{"compound": "orthorhombic Ru3TaTi2(010) slab", "space_group": "Cmmm, orthorhombic", "system": "19.5 Å thick", "method": "PBEsol", "DOS within ~0.2 eV of E_F [states/eV per atom]": 0.576}
{"compound": "Fr3KCl4", "space_group": "Cmmm", "method": "HSE06", "bulk modulus B [GPa]": 13}
{"compound": "SrCaO2", "space_group": "P4/mmm", "system": "(110) surface, 17.4 Å film", "method": "PBEsol", "ionization potential [eV]": 3.67}
{"compound": "monoclinic Mo3S2Se3Te", "space_group": "Cm, monoclinic", "system": "two-dimensional crystal, 2-layer", "method": "HSE06+D3(BJ)", "remark": "doubtful", "ionization potential [eV]": 4.54}